C₃N₃Cl₃ (C2/c), (11-2) surface
functional: r2SCAN+D4
surface energy: 0.1 J/m²

chalcopyrite CdGeP₂, (211) surface
functional: r2SCAN+rVV10
surface energy: 0.9 J/m²

In₂Te₂S (Imm2), (141) surface
functional: r2SCAN+rVV10
surface energy: 0.5 J/m²

anilite Cu₇S₄, (112) surface
functional: r2SCAN+rVV10
surface energy: 0.6 J/m²

Fe2Co2Al (R-3m), (11-20) surface
functional: DFT (r2SCAN)
surface energy: 2.4 J/m²

Mn₂NiPtSb₂ (R3m), (01-15) surface
functional: DFT (r2SCAN)
surface energy: 1.2 J/m²

Cs₂MoI₆ (Fm-3m), (311) surface
functional: r2SCAN+rVV10
surface energy: 0.2 J/m²

gamma-Ni₂SiO₄, (100) surface
functional: r2SCAN+U
remark: may be polar
surface energy: 2.4 J/m²